DFT results

When a random substitutional alloy of Ba₀.₅Sr₀.₅MoO₄ (space group I4₁/a, tetragonal) is calculated with r²SCAN, the E_form is -2.76 eV atom⁻¹.

When a random substitutional alloy of BaCr₀.₅Co₀.₅P₂O₇ (space group P-1, triclinic) is calculated with r2SCAN+U, the E_form is -2.69 eV atom⁻¹.